Cu$_{2}$BeBr$_{4}$ in I-42m, no. 121 by TM => electron effective mass 0.28 m_e
Cu3SbTe3S in R3m by SevenNet-0 (machine-learned potential) => bulk modulus 43 GPa
Ta$_{6}$C$_{3}$N in R3, no. 146 by PBEsol (remark: without LO-TO splitting) => ω$_{max}$(Γ) 712 1/cm
Nb3Ru in Fm-3m by AM05 => average volume per atom 16.4 Å³/atom
Ag$_{2}$NaPoF in P4/mmm, no. 123 by LDA (remark: doubtful: the cell and its end members may not have kept one structure) => Na$_{3}$PoF–Ag$_{3}$PoF mixing energy (Pm-3m endmembers as reference) -64.51 meV/atom
Zn2AlIn3O8 in R-3m by r2SCAN+D4 (remark: doubtful) => harmonic mean of the directional hole effective masses 1.446 m_e
Pd$_{5}$Mo in Cmmm, no. 65 by HSE06 (remark: without LO-TO splitting) => ω$_{max}$(Γ) 225 1/cm
Sc2InY3N6 in P-3m1 by PBEsol (remark: without LO-TO splitting) => ω$_{max}$(Γ) 586 1/cm